{"compound": "Mg4 cluster on Co(0001)", "system": "no reaction with the surface", "method": "r²SCAN+rVV10", "remark": "this method missed its lab check; a larger cell may hold a lower, longer shape", "heaped or upright form energy, taken relative to the flat-lying form [eV]": 1.22}
{"compound": "(101̄0) surface of GaN with one F bonded to each surface Ga and one H bonded to each surface N", "system": "recoil ejection of GaF from the surface, surface-normal impulse toward the vacuum on all of GaF, linked to the slab by 3 Ga–N bonds, its Ga located 1.60 Å below the uppermost atom, 0.99 nm² cell at 0 K", "method": "r2SCAN", "remark": "not checked against measurements", "single-point removal energy of neutral GaF with no geometry optimization [eV]": 6.73}
{"compound": "tetragonal Al₂SbAs", "space_group": "P4̄m2", "system": "Pd in an interstitial position (Pdᵢ), chemically ordered alloy", "method": "r²SCAN+rVV10", "Bader charge of the Pd atom in charge state +1 [e]": -0.51, "Bader charge of the Pd atom in charge state 0 [e]": -0.83}
{"compound": "wurtzite AlN with Mg and Hf substituting for 12.5% and 12.5% of all cations, respectively, and occupying entire [0001] cation columns", "system": "stress-free Al₃₆Mg₆Hf₆N₄₈ supercell, lowest-barrier unconstrained polarization reversal pathway found in 48 f.u.", "method": "LDA", "remark": "not checked against measurements", "energy barrier for polarization reversal [meV per formula unit]": 73.5}
{"compound": "clean Ag(111)", "system": "ordered monolayer of the thiol C11H24OS (R-SH → RS* + ½ H2, R = 11-hydroxyundecyl), Γ = 5.56 molecules nm⁻², 2/cell", "method": "rev-vdW-DF2", "remark": "not checked against measurements; without the metal adatoms that real thiolates bind", "ΔE_rxn per molecule (vs uncoated surface + gas, negative if favourable) [eV]": -1.65, "energy change per unit area on reaction of the gas with the uncoated surface (negative if energy is released) [eV/nm²]": -9.2}
{"compound": "ionizing collision of an electron with a free C₂F₅CH₂OH molecule producing CF₃CFCH₂OH + F⁺ + 2e", "system": "parent molecule: 2,2,3,3,3-pentafluoro-1-propanol", "method": "CCSD(T)//ωB97X-D3(BJ)", "minimum energy thermochemically required for the reaction at 0 K [eV]": 22.40}
{"compound": "trigonal Cu-Al compound Cu₂Al₃", "space_group": "P3̄m1", "system": "randomly distributed Cu vacancies, 6.0 defects per 100 lattice sites, i.e. 15% of the Cu sublattice", "method": "LDA on PBEsol geometries", "N(EF) [states/(eV atom)]": 0.26}
{"compound": "bare (001) surface of monoclinic HfO₂", "system": "Zr atom (bonded to 4 Cl, and to 2 O of the surface) of intact adsorbed ZrCl4, coverage = 0.95/nm2", "method": "PBEsol ΔSCF on r²SCAN+rVV10 geometries", "remark": "its lab check passed, but had no case like this; the surface is metastable, as it has a lower form; partly dissociated, with a bond stretched by over 18%; its calibration, in a metal, may not carry over; a bond of the surface opens; less sure for a transition metal in a compound", "Zr 3d5/2 core ionization energy (relative to the vacuum level of the surface with no adsorbate, calibrated using one experimental peak) [eV]": 187.21}
{"compound": "TiN(001)/a-Al₂O₃/TiN(001) stack with 5.2 extra O atoms per nm²", "system": "Ti atom (bonded to 5 N at 1.93 to 2.14 Å; 2.3 Å from the defect's centre; 0.3 Å into the electrode from the electrode's outer plane) at an O vacancy (2.1 Å into the amorphous Al2O3 from the electrode's outer plane) in a stack", "method": "r2SCAN", "remark": "one small model of the interface; the stack has a lower, rebuilt form", "Bader charge on Ti in the ground state [e]": 1.88}
{"compound": "clean Mo(110)", "system": "band of the bend of SiH bonded to three Mo (the lower in wavenumber of 2 such; one mode per cell) at the reacting site before the step SiH3* → SiH2* + H* (earlier: SiH4 dissociates at its bond to H), 1.1 nm² surface cell", "method": "rev-vdW-DF2", "remark": "not checked against measurements", "IR intensity per cell from the dynamic dipole normal to the surface [km/mol]": 1.1}
{"compound": "Cl substituting for the O of an O dangling bond backed by a single Si, near the a-SiO₂/monolayer MoS₂ interface", "system": "at a depth of 0.5 Å in amorphous SiO₂ from interface 1", "method": "HISS", "remark": "one site in one model; shallow levels aren't counted", "charge state stable throughout the bandgap of single-layer MoS₂ [e]": 0.00}
{"compound": "gas-phase dissociative ionization e⁻ + VHEt3 → VEt3 + H⁺ + 2 e⁻", "method": "ωB97M-V//ωB97X-D3(BJ)", "remark": "not checked against measurements", "minimum energy thermochemically required for the reaction at 0 K [eV]": 15.56}
{"compound": "gaseous SnCl2(OMe)", "system": "name: dichloro(methoxo)tin", "method": "binary-encounter-Bethe (BEB) theory on G0W0 levels//ωB97X-D3(BJ)", "remark": "not checked against measurements", "electron-impact ionisation rate coefficient for Maxwellian electrons at kT = 2 eV [m³/s]": 3.3e-16, "electron-impact ionisation rate coefficient for Maxwellian electrons at kT = 3 eV [m³/s]": 3e-15, "electron-impact ionisation rate coefficient for Maxwellian electrons at kT = 5 eV [m³/s]": 2.1e-14, "electron-impact ionisation rate coefficient for Maxwellian electrons at kT = 10 eV [m³/s]": 1.1e-13}
{"compound": "O₂ on the (100) surface of iridium", "method": "optB88-vdW//rev-vdW-DF2", "remark": "the same calculation in rev-vdW-DF2 missed its lab check on binding energies", "harmonic Gibbs free energy of adsorption at 10 Pa and 200 °C [eV]": -0.79, "harmonic Gibbs free energy of adsorption at 10 Pa and 300 °C [eV]": -0.54, "harmonic Gibbs free energy of adsorption at 10 Pa and 400 °C [eV]": -0.29}
{"compound": "SiC", "space_group": "F-43m", "system": "in shear on (110) along [1-10], other stresses relaxed", "method": "r2SCAN", "strain normal to the shear plane at 1.4% shear strain [%]": 0.0, "strain normal to the shear plane at 3.5% shear strain [%]": -0.1, "strain normal to the shear plane at 7% shear strain [%]": -0.3, "strain normal to the shear plane at 10.5% shear strain [%]": -0.6, "strain normal to the shear plane at 14% shear strain [%]": -1.1, "strain normal to the shear plane at 17.5% shear strain [%]": -1.7}
{"compound": "amorphous In-Ga-Zn oxide (In:Ga:Zn = 1:1:2)", "system": "O atom (bonded to 1 In, 1 Ga and 2 Zn; to 1 In, 1 Ga and 1 Zn without the defect; 2.58 Å from the defect) at an O vacancy holding two H (charge 0; as two H on metals; the missing O was bonded to 1 Ga and 2 Zn; nearest metals Ga at 1.9 Å, Zn at 1.9 Å, Zn at 2.1 Å, Zn at 3.1 Å and Ga at 3.3 Å)", "method": "r2SCAN", "remark": "not checked against measurements; a learned potential made the glass; with the core hole its sign may differ", "initial-state oxygen 1s core-electron binding energy minus its mean value in the film without defects [eV]": -0.20, "change in the atom's initial-state O 1s binding energy on introducing the defect [eV]": 0.02}
{"compound": "SiO₂", "system": "O primary knock-on atom (PKA), α-quartz lattice, CN = 2 (Si), N_atoms = 180, T = 0 K, angle of recoil to one of the atom's bond axes (toward that neighbor) ≈ 3°, to an outward bond vector = 3°, to the c axis = 71°, impact parameter b = 0.1 Å for Si at 1.6 Å along the recoil direction, E_PKA = 51.4 eV, single run", "method": "r²SCAN molecular dynamics", "remark": "the pseudopotentials are a few % off in the closest collision", "excess potential energy over the defect-free crystal at t = 27.94 fs [eV]": 28.96, "excess potential energy over the defect-free crystal at t = 41.18 fs [eV]": 35.58, "excess potential energy over the defect-free crystal at t = 63.21 fs [eV]": 38.18, "excess potential energy over the defect-free crystal at t = 93.91 fs [eV]": 37.95, "excess potential energy over the defect-free crystal at t = 141.69 fs [eV]": 34.93, "excess potential energy over the defect-free crystal at t = 209.75 fs [eV]": 31.84}
{"compound": "aqueous conversion of [Co(C4H5NO4)(H2O)3] (octahedral, quartet, ligand bound by 1 amine N and 2 carboxyl O) to [Co(C4H5NO4)(H2O)4] (octahedral, quartet, ligand bound by 1 amine N and 1 carboxyl O)", "system": "balanced by liquid water; ligand, in any protonation state: L-aspartate", "method": "ωB97M-V/SMD//B3LYP-D4 with 12 explicit outer waters and a learned potential's vibrations", "remark": "not checked against measurements; unsure by about 10 kJ/mol", "standard Gibbs energy change at 25 °C [kJ/mol]": 35.0}
{"compound": "H₂* → 2 H* on aluminum/iridium-terminated IrAl(110) precovered with 11.7 hydrogen atoms per square nanometre", "system": "supercell area of 1.02 nm²", "method": "RPBE//rev-vdW-DF2", "remark": "not checked against measurements", "reaction energy for separately adsorbed reactants and products [eV]": -0.77}
{"compound": "cassiterite (SnO₂)", "system": "Nb-Zn pair (Nb_Sn–Zn_Sn), charge +1, spin 1, about C1 symmetry, nucleus: Sn with 6 O at 2.02 to 2.21 Å, 3.69 Å from the atom with the most spin", "method": "DD-PBE0 on HSE06 geometries", "remark": "the isotropic part lacks core polarization", "isotropic ¹¹⁹Sn hyperfine coupling constant A_iso [MHz]": 59.3, "A_dip(¹¹⁹Sn) (A∥ = A_iso + 2A_dip) [MHz]": 3.05}
{"compound": "O vacancy in amorphous In–Zn–O with a cation ratio In:Zn of 1:1", "system": "realization no. 4 of the 162-atom cell", "method": "r²SCAN + transition-state theory", "remark": "a learned potential made the glass; not checked against measurements", "log₁₀(D / cm² s⁻¹) at 200 °C for EF = E_CBM, including trapping at q = 0": -15.3, "log₁₀(D / cm² s⁻¹) at 300 °C for EF = E_CBM, including trapping at q = 0": -12.8}
{"compound": "H₃SiO₄⁻ binding to [Mo(H₂O)₆]³⁺ in water (giving [Mo(H₃SiO₄)(H₂O)₅]²⁺ + H₂O)", "system": "ligand, in any protonation state: silicate", "method": "r²SCAN-D4/SMD//B3LYP-D4 with no outer waters", "remark": "the same calculation in ωB97M-V/SMD missed its lab check; the method's mean absolute error on like measurements is 10.1 log units", "decadic logarithm of the complexation constant at 25 °C": 19.8}
{"compound": "V_As defect in the vicinity of the interface between Al₂O₃ and the In-terminated (001) surface of InAs", "system": "8.2 Å into the InAs from interface 2, the lower cation-terminated (001) face of InAs against Al2O3, at a site bonded to 4 In", "method": "r2SCAN", "remark": "one site in one model; includes a wider rearrangement of the stack; a charge may be bound only by the small cell; the same calculation in HSE06 missed its lab check", "Hubbard U of the defect level, U_eff, with q = -2 as the middle charge state [eV]": -0.10, "Hubbard U of the defect level, U_eff, with q = -3 as the middle charge state [eV]": 0.56}
{"compound": "GaF3(01-12) with one added GaF3 unit", "system": "reaction GaI* + F* + HI(g) → GaI2* + HF(g) at the added Ga atom (originally bonded to 6 F), 2.01 nm² cell", "method": "RPBE//r²SCAN+rVV10", "remark": "not checked against measurements", "reaction energy of the ligand's uptake [eV]": -0.25}
{"compound": "single interstitial Bi atom in a-La₂O₃", "system": "lowest-energy site per supercell, averaged over supercells", "method": "DD-PBE0 on r²SCAN geometries", "remark": "not checked against measurements; a learned potential made the glass; this method may prefer other sites; charge or spin leaves the guest in some cells; a charge between them is left out, as it didn't stay on the guest", "(3+/5+) CTL above the VBM [eV]": 1.30}
{"compound": "gaseous NiO", "system": "name: nickel monoxide", "method": "binary-encounter-Bethe (BEB) theory on G0W0 levels//ωB97X-D3(BJ)", "remark": "not checked against measurements", "total electron impact ionisation cross-section at 10 eV [Å²]": 0.0561, "total electron impact ionisation cross-section at 12 eV [Å²]": 0.425, "total electron impact ionisation cross-section at 15 eV [Å²]": 1.15, "total electron impact ionisation cross-section at 20 eV [Å²]": 2.22, "total electron impact ionisation cross-section at 30 eV [Å²]": 3.66, "total electron impact ionisation cross-section at 50 eV [Å²]": 5.10}
{"compound": "bare (110) face of NiAl", "system": "Nb atom (bonded to 5 Cl, and to Ni of the surface) of intact adsorbed NbCl5, coverage = 1.08/nm2", "method": "PBEsol ΔSCF on r²SCAN+rVV10 geometries", "remark": "not checked against measurements; about the mean of a spin-split line; less sure for a transition metal in a compound", "shift in Nb 3d5/2 core ionisation energy (binding energy plus adsorbate-free surface work function) relative to niobium attached to 5 Cl in NbCl₅ gas [eV]": -5.22}
{"compound": "the transition state of the gas-phase oxygen transfer PtCl2(CO)2 + N2O → PtOCl2(CO)2 + N2", "system": "triplet path", "method": "ωB97X-D3(BJ)", "modulus of the imaginary frequency ω‡ [cm-1]": 738, "overall charge on the first reactant's atoms by Hirshfeld (stockholder) partitioning [e]": 0.19, "fragment spin population of reactant 1": 1.39}
{"compound": "amorphous In-Zn oxide (In:Zn = 1:3)", "system": "In atom (bonded to 4 O; to 5 O without the defect; 2.60 Å from the defect) at an O vacancy (charge +2; the missing O was bonded to 1 In and 3 Zn; nearest metals Zn at 2.2 Å, Zn at 2.2 Å, In at 2.6 Å, Zn at 2.6 Å and Zn at 3.5 Å)", "method": "r2SCAN", "remark": "such values missed their lab check, which had only other elements; a learned potential made the glass", "indium-115 quadrupolar coupling C_Q [MHz]": -292, "electric-field-gradient (EFG) asymmetry η": 0.38}
{"compound": "Sc₂O₃ with an amorphous structure", "system": "one He atom", "method": "PBE0-D3(BJ) on r²SCAN+rVV10 geometries", "remark": "not checked against measurements; a learned potential made the glass", "median over 5 cells of the minimum solution energy (relative to the free gas, negative if bound) [eV]": 0.48}
{"compound": "single interstitial Rh atom in a-Si₄O₅N₂", "system": "lowest-energy site per supercell, averaged over supercells", "method": "HSE06 on r²SCAN geometries", "remark": "not checked against measurements; a learned potential made the glass", "(0/+) CTL above the VBM [eV]": 1.99, "acceptor ionization energy (-/0) [eV]": 3.48}
{"compound": "individual Mo adatom on Pt(111) in the presence of 0.25 ML of coadsorbed N", "method": "r²SCAN+rVV10", "remark": "the program warned about an electronic state; the added element's arrangement is assumed", "d_min(adatom–N) at the saddle point of the lowest-energy hopping path [Å]": 1.74, "adatom height at the transition state of the easiest hop, relative to the clean surface's outermost atom [Å]": 0.80, "Bader charge at the saddle point of the lowest-barrier hop [e]": 1.42, "size of the adatom's Hirshfeld spin moment at the activated state of the easiest hop [Bohr magnetons]": 0.78}